DFT results

dried a-SiO2 substrate with strained Si exposed at the surface and free OH at 1.4 groups/nm², MoO2Cl2 adsorbed on a full inhibitor layer of butanethiol (bound by BuSH → C4H9S* + H*; 0.7 per nm²), slab cell with a surface area of 1.45 nm² | transition-state theory on HSE06-D3(BJ)//r²SCAN+rVV10 (remark: not checked against measurements; one patch of a glass that a learned potential made; the slab has a lower form; with estimated vibrations) | Arrhenius activation energy for molecular desorption (400 °C) 0.66 eV | log10(k_des/s⁻¹) for molecular desorption at 250 °C 10.0 | log10(k_des/s⁻¹) for molecular desorption at 400 °C 11.5 | log10(k_des/s⁻¹) for molecular desorption at 550 °C 12.4
hydroxylated m-HfO2(-111) (2.3 terminal OH and 2.3 μ-OH per nm²), band of the symmetric C-H stretch of CH3 bonded to N (2 modes per cell) at the reacting site after the step O-H* + SiMe2(NMe2)2 → O-SiMe2(NMe2)* + HNMe2, A_cell = 1.3 nm² | r²SCAN+rVV10 (remark: the product may have lower forms) | average length of the stretching bonds 1.096 Å | Cartesian interatomic force constant along the bond 28.9 eV/Å²
Sn at the Σ13 (510)[001] symmetric tilt grain boundary in bcc Mo, substituting for Mo, 3.95 solute atoms per nm² | PBEsol + Landauer transport (remark: the same calculation in r2SCAN missed its lab check on pure metals' clean boundaries; may not be converged) | impurity-induced excess boundary resistance (resistance × area) 0.374 fΩ m² | RA 0.934 fΩ m² | average probability of electron reflection 54.3 % | specific Landauer conductance (per unit area) 0.5816 ×10¹⁵ S/m²
Br2 on p(2×2)-O/Ru(0001), 0.25 ML O in hcp hollows, coverage 0.99 per nm², reacted: split into 2 × Br (on Ru), 1 Br-Br bond opened | r²SCAN+rVV10 (remark: not checked against measurements) | E_ads for reactive adsorption from the gas phase (negative if exothermic) -4.32 eV